Calculated properties

Compound & Space group & Case & Theory & Remark & Result \\
\hline
an extra Ti atom in amorphous AlN & - & mean over cells' lowest sites & DD-PBE0 on r2SCAN geometries & not checked against measurements; a learned potential made the glass; charge or spin leaves the guest in some cells & (4+/3+) defect level above the top of the valence band 1.62 eV; (3+/2+) defect level above the top of the valence band 1.63 eV \\
SiHCl$_2$ adsorbed at Co/Si-terminated CoSi(100) with 3.2 nm⁻² of pre-adsorbed Me-amd & - & 1.56 nm² cell, Me-amd: N,N'-dimethylacetamidinate & rev-vdW-DF2 & the layer has a lower arrangement that the search missed & minimum adsorbate–surface Si–Co distance 2.22 angstrom; nearest-neighbor distance from adsorbate Si to surface Si 2.83 angstrom; maximum Cl-Si bond length within the adsorbate 2.18 angstrom; Si-H bond length of the adsorbed species 1.52 angstrom \\
gaseous WO2(OH) & - & name: hydroxodioxotungsten & G0W0@ωB97X-D3(BJ)//ωB97X-D3(BJ) & not checked against measurements & electron binding energy of occupied level 1, numbered downward from the highest with degenerate levels taken together 9.7 eV; electron binding energy of occupied level 2, numbered downward from the highest with degenerate levels taken together 11.5 eV; electron binding energy of occupied level 3, numbered downward from the highest with degenerate levels taken together 12.2 eV; electron binding energy of occupied level 4, numbered downward from the highest with degenerate levels taken together 12.5 eV; electron binding energy of occupied level 5, numbered downward from the highest with degenerate levels taken together 13.2 eV; electron binding energy of occupied level 6, numbered downward from the highest with degenerate levels taken together 13.6 eV \\
amorphous SiO2 with 4.1 OH per nm² & - & C atom (in C3H9OSi; bonded to 2 H, O and C) of the adsorbed product of the step O-H* + SiHMe(OEt)2 → O-SiHMe(OEt)* + EtOH, coverage 0.69 per nm² & r2SCAN+rVV10 & one small patch, and a learned potential made the glass; the surface is metastable, as it has a lower form; the product may have lower forms & shortest C-H bond distance 1.09 angstrom; longest C-H bond distance 1.10 angstrom; C-O bond distance 1.45 angstrom; carbon–carbon bond length 1.51 angstrom; z − z(top heavy atom of the adsorbate-free surface) -0.5 angstrom \\
V_O+H complex in a-SnZnO with Sn:Zn = 2:1 & - & site-averaged & DD-PBE0 + transition-state theory with r2SCAN prefactors & a learned potential made the glass; not checked against measurements & log10(rate/s⁻¹) at T = 100 °C, metal-bound H hopping to another metal by the lowest-barrier path, charge +1 -13.2; log10(rate/s⁻¹) at T = 250 °C, metal-bound H hopping to another metal by the lowest-barrier path, charge +1 -5.8; log10(rate/s⁻¹) at T = 400 °C, metal-bound H hopping to another metal by the lowest-barrier path, charge +1 -1.7 \\
reaction Ru(dmpd)2* → Ru(dmpd)* + dmpd* on Ru(0001) precovered with 1.3 dmpd per nm² & - & 1.59 nm² cell, dmpd: 2,4-dimethylpentadienyl & RPBE//rev-vdW-DF2 & the saddle is mainly another motion than the bond's breaking; the reactant is unbound in this method, so this means little & activation barrier relative to the adsorbed reactant 1.45 eV \\
substitutional N on the O site near the interface of SiO$_2$ on the polar faces of Al$_{0.25}$Ga$_{0.75}$N & - & amorphous SiO$_2$ on Al$_{0.25}$Ga$_{0.75}$N(000-1) (N face), interface no. 2, 1.2 Å from the interface into the SiO$_2$, site with 2 Si nearest neighbours & HSE06 & one site in one model; includes a wider rearrangement of the stack; not converged with the cell's size; this method missed its lab check & E$_T$,vert(+2→+1) − E$_V$(Al$_{0.25}$Ga$_{0.75}$N) 1.70 eV; relaxation energy after the vertical transition from charge +2 to +1 1.12 eV; E$_T$,vert(+1→+2) − E$_V$(Al$_{0.25}$Ga$_{0.75}$N) -0.03 eV; relaxation energy after the vertical transition from charge +1 to +2 0.61 eV; mass-weighted displacement ΔQ between charge states +2 and +1 2.1 amu^½ Å \\
pristine molybdenum (110) substrate & - & C atom (bonded to 3 H and N; C-N 1.45 Å) of intact adsorbed Mo(NMe2)4, adsorption density 0.89 nm⁻² & PBEsol ΔSCF on r2SCAN+rVV10 geometries & not checked against measurements; partly dissociated, with a bond stretched by over 18%; the hole is probably overscreened in this small cell; a charge-transfer final state, so the main line may lie higher & core-level C 1s binding-energy shift (relative to C bonded to 3 H and N in gaseous Mo(NMe2)4, after adding the adsorbate-free surface's work function) 0.52 eV \\
otherwise H-covered Ge(001)-2×1 & - & band of the twist of BH2 bonded to two Ge (mixed with the wag of H bonded to B and Ge; one mode per cell) at the reacting site after the step B2H6(g) → BH3* + BH3(g) (at the two atoms of one dimer (bare Ge and bare Ge)), 2.6 nm² cell & r2SCAN+rVV10 & not checked against measurements; the product may have lower forms & out-of-plane IR intensity per cell 0.0 km/mol \\
the reaction TaI2* → TaI* + I* on Al-terminated Al3Ta(110) precovered with 9.3 C per nm² & - & 1.4 nm² cell & optB88-vdW//rev-vdW-DF2 & the same calculation in rev-vdW-DF2 missed its lab check on clean surfaces' barriers; the surface itself rearranges; the layer rearranges into a lower form than its reference; the layer has a lower arrangement that the search missed; counts from the reactant's rearranged layer; the top may be too high, as its layer is in a higher form than the reactant's; the search may have missed a lower arrangement of the layer; may include a further rebuilding of the surface & E$_{TS}$ − E(separately adsorbed products) 1.13 eV \\
a-InZnO (In:Zn = 1:2) & - & O atom (bonded to 1 In and 3 Zn at 1.97 to 2.16 Å) (the higher in coupling of 2 such), quenched structure 4, no defects & HSE06 on r2SCAN geometries & such values missed their lab check; a learned potential made the glass & ¹⁷O C_Q -2.58 MHz \\
reaction Ir(EtCp)(chd)* → Ir(EtCp)* + chd* on Ir(111) precovered with 5.6 NH per nm² & - & 1.61 nm² cell, chd: 1,3-cyclohexadiene & r2SCAN+rVV10//rev-vdW-DF2 & the same calculation in rev-vdW-DF2 missed its lab check on clean surfaces' barriers; the layer rearranges into a lower form than its reference; the surface itself rearranges; counts from the reactant's rearranged layer; the top may be too high, as its layer is in a higher form than the reactant's; the search may have missed a lower arrangement of the layer; DFT didn't follow the whole path & activation barrier relative to the adsorbed reactant 2.42 eV \\
AlN (aluminium nitride) & - & Li substitutional on Al complexed with a vacant N site, charge -2, spin 1/2, about Cs symmetry, nucleus: Li with 3 N at 1.98 to 2.02 Å, part of the defect, 3.14 Å from the atom with the most spin & r2SCAN on HSE06 geometries & - & ⁷Li isotropic hyperfine coupling constant -2.22 MHz; ⁷Li dipolar hyperfine coupling T (A∥ = a$_{iso}$ + 2T) 0.61 MHz; ⁷Li quadrupole coupling constant (QCC) -0.29 MHz; Voronoi spin population of the atom 0.015 electrons \\
AlH(CH$_3$)* on Al/Ni-terminated NiAl(110) with Ni* preadsorbed at 22.4 nm⁻² & - & surface cell area 0.94 nm² & rev-vdW-DF2 & this method missed its lab check on clean surfaces; an adsorbed state may be short-lived & formation energy using bulk aluminum and the gas-phase CH$_4$ molecule as references -1.27 eV; ΔE$_{ads}$ relative to the clean surface (positive = weaker adsorption) -0.78 eV \\
α-In$_2$Se$_3$-structured AlGaSe$_2$Te monolayer ordered Se-Al-Te-Ga-Se from its bottom face & - & the polar form is the one with its fourfold metal below, lowest form kept from a search in a 1×1 cell, on the polar form's lattice, space group P3m1 & r2SCAN+rVV10 & not checked against measurements; rough, as the gap is nearly or fully closed; the gap closes away from the polar form, so it's sensitive to the k-mesh; the polar form is unstable; only roughly relaxed, and may have returned to the polar or another known form & total energy referenced to the polar state -357.00 meV per 5-atom cell \\
initially bare Si(100), with buckled dimers (p(2×2)), after adsorbing 13.5 S per nm² & - & 1.18 nm² cell & r2SCAN+rVV10 & a rebuilt layer, which a real surface needn't reach & average Bader charge, before surface modification, on surface Si atoms that receive 1 added S 0.08 e; mean net atomic charge (Bader) after modification, surface Si with 1 added S neighbors 0.64 e; average initial length of the Si–Si back bonds left unbroken by the modification, for surface Si atoms that bond to 1 added S 2.380 angstrom; final mean length of surviving Si–Si back bonds at surface Si coordinated by 1 added S 2.389 angstrom \\
monoclinic hafnium dioxide & - & In substitutional on Hf complexed with the H interstitial, total spin moment of 1 μB in the -1 charge state and 0 μB in the -2 charge state, with a metastable structure in the -1 charge state & HISS + one-dimensional multiphonon theory with HSE06 coupling & one charge is never the lowest (negative U); the pair isn't bound at some charges; the host also self-traps holes; other routes probably dominate; depends on where the coupling is taken; such values missed their lab check badly, and real capture can be far faster & hole capture cross-section σ$_p$ at 300 K via direct multiphonon emission, defect charge q = -2 before capture 2.3e-18 cm² \\
substitutional Mn on the Zr site in freestanding 1T-ZrSe$_2$ monolayer & - & - & HSE06 & such sites, shapes and spins missed their lab check & μ$_{spin}$, net, at charge +2 3 Bohr magnetons; d$_{NN}$(Mn–Se), q = +2 2.50 angstrom; Bader partial charge on the Mn atom, cell charge +2 1.16 e \\
HfZrO$_4$ (hafnium zirconate) & Pc, #7 & Mg substitutional on Hf complexed with a Ta substitutional on Hf, alloy with ordered site occupancies, energetically preferred defect structure taken separately for each charge & HSE06 & the supercell may bias an open shell's anisotropy; not checked against measurements & minimum principal component of the elastic dipole tensor for q = 0 (positive = expansive) -5.4 eV; intermediate eigenvalue of the elastic dipole tensor in charge state 0 (positive for lattice expansion) -3.0 eV; P$_1$ in the 0 charge state (elastic dipole principal values ordered P$_1$ ≥ P$_2$ ≥ P$_3$, positive for dilatation of the crystal) -0.6 eV \\
hydroxylated wurtzite ZnO(0001) with a bridging OH density of 5.6 × 10¹⁴ cm⁻² & - & surface Zn atom (bonded to 4 O; 1.3 Å below the adsorbate-free surface's top heavy atom; one of 3 alike) beside the adsorbed product of the step O-H* + InEt3 → O-InEt2* + C2H6, adsorption density 0.92 nm⁻² & HSE06 ΔSCF on r2SCAN+rVV10 geometries & its lab check passed, but had no case like this; the slab has an unscreened polarization field; the slab's own field lowers the top's lines by roughly 0.2 eV against the substrate's; its calibration, in a metal, may not carry over; the product may have lower forms & Zn 2p3/2 core ionization energy (relative to the vacuum level of the surface with no adsorbate, calibrated using one experimental peak) 1024.72 eV \\
gaseous MoO2H(iPr-amd)⁺ & - & doublet, rearranged, cation of: (N,N'-diisopropylacetamidinato)hydridodioxomolybdenum & ωB97X-D3(BJ) & - & shortest molybdenum–oxygen distance 1.646 angstrom; shortest molybdenum–hydrogen distance 2.634 angstrom; shortest molybdenum–nitrogen distance 2.005 angstrom \\
monoclinic ZrO2 & P21/c & Nb on Zr's site next to a vacancy of O, charge -2, spin 1/2, on the O site with 4 Zr at a mean 2.21 Å, about C1 symmetry, nucleus: Nb with 6 O at 2.07 to 2.36 Å, part of the defect and with the most spin & r2SCAN on HSE06 geometries & - & Voronoi spin population of the atom 0.808 electrons \\
an O vacancy with added NH near the interface of Al2O3 on As-terminated In0.5Ga0.5As(001) & - & 1.0 Å into the amorphous Al2O3 from interface 1, the upper As-terminated (001) face of In0.5Ga0.5As against Al2O3 & HSE06 & one site in one model; includes a wider rearrangement of the stack; not checked against measurements & energy of the passivation reaction with N$_2$ and H$_2$ molecules as atom reservoirs, Fermi level at the mid-gap of In$_{0.5}$Ga$_{0.5}$As, exothermic < 0 -2.06 eV; passivation reaction energy (negative if exothermic) from NH3, releasing H2 (Fermi level at mid-gap of In0.5Ga0.5As) -0.94 eV \\
amorphous Ga$_2$O$_3$ (a-Ga$_2$O$_3$) & - & Ga atom (with a share of the trapped electrons; neighbours O at 1.93, 1.96, 1.98 and 1.98 Å; nearest metal Ga at 2.53 Å; 1.55 Å from the defect) at an O vacancy (charge 0; the missing O was bonded to 3 Ga; nearest metals Ga at 1.4 Å, Ga at 1.5 Å, Ga at 2.3 Å, Ga at 3.3 Å and Ga at 3.3 Å) & r2SCAN ΔSCF & not checked against measurements; a learned potential made the glass & Ga 2p chemical shift in binding energy, referenced to the average of all Ga sites in the defect-free film -0.31 eV \\
borophosphosilicate glass with three B and two P to 14 Si (modelled as Si28B6P4O75) & - & reaction P=O + H2 → P(H)-OH of one molecule with one P=O bond, at one 1.46 Å bond picked for a low transition state, with the attacked P bonded to O at 1.46, O at 1.55, O at 1.57 and O at 1.57 Å, and the double bond's O to 1 P & transition-state theory on r2SCAN+rVV10 & not checked against measurements; the glass is a bond-switching model; may be several orders of magnitude too high; the highest of 2 saddles; rough, as the saddle's unstable mode wasn't resolved; a higher saddle may lie on the way; no tunnelling or back reaction & log10(k/s⁻¹) at 25 °C, with the molecule already next to the bond -11.2; common logarithm of the rate per bond in s⁻¹ at sorption equilibrium with 1 bar of gas at 25 °C -22.1 \\
a vacancy of Se beside a vacancy of Se in the same plane in free-standing monolayer SnSe (puckered) & - & - & dielectric-dependent range-separated hybrid r2SCAN & an unsure charge correction; a charge is only barely stable; such values missed their lab check & (2+/1+) defect level above the top of the valence band 0.66 eV; (2+/1+) defect level below the bottom of the conduction band 1.53 eV; (+2/+1) transition level referenced to vacuum -4.42 eV \\
BN (boron nitride) & F-43m, #216 & Ta substitutional on B, charge state +2 & r2SCAN + T-matrix & not checked against measurements; the defect's scattering is probably a little low; a charged defect's resonance can depend on the cell's size & lowest resonant phonon-scattering frequency, sharp or broad, from the scattering phase shifts 3.8 THz \\
Nb(110) with one Nb atom 2.2 Å below the surface replaced by Pd & - & - & rev-vdW-DF2 & this method missed its lab check on pure metals & formation energy of substitutional Pd on the Nb site (referenced to the elemental solids) -0.34 eV; segregation energy relative to the equivalent site 4.6 Å below the surface (negative if this site is favored) 0.55 eV \\
Si nitride Si-N bond cleavage by H$_2$PO$_4$⁻ (Si(NH$_2$)$_2$F-NHSiH$_3$ cluster, aqueous phase) & - & 3 extra explicit H2O, [etchant] = 1 M, associative pathway & LC-ωPBE-D3(BJ)/SMD//B3LYP-D4 & this method missed its lab check; no saddle was found, so a constrained structure stands in for it & TS3 free energy vs. free reactants (Si-N bond rupture, 25 °C) 17.4 kJ/mol \\
amorphous InGaZnO$_4$ quenched at 270 K/ps & - & O atom (bonded to 4 In; to 3 In without the defect; 3.96 Å from the defect) at interstitial H (charge +1; as a hydroxyl; nearest metals Ga at 2.4 Å, Zn at 2.5 Å, Ga at 3.2 Å, Ga at 3.3 Å and In at 3.4 Å) & HSE06 on r2SCAN geometries & such values missed their lab check; a learned potential made the glass & ¹⁷O C_Q 3.78 MHz \\
the reaction Al(CH3)2Cl* → Al(CH3)Cl* + CH3* on Al/Sc-terminated Al3Sc(111) precovered with 7.7 Br per nm² & - & 1.16 nm² cell & rev-vdW-DF2 & this method missed its lab check on clean surfaces' barriers; it binds differently on the clean surface & coverage-induced shift of the transition-state energy from its clean-surface value, both relative to the gas phase 2.31 eV \\
Ti$_2$AlC & P6$_3$/mmc, #194 & Bi diffusion via vacancies, substitutional on the Al site, paired with V_Al & PBEsol on r2SCAN geometries & the same calculation in r2SCAN missed its lab check; diffusion in real samples may be far faster & activation energy of diffusion with equilibrium vacancies, referenced to bulk Al 3.65 eV \\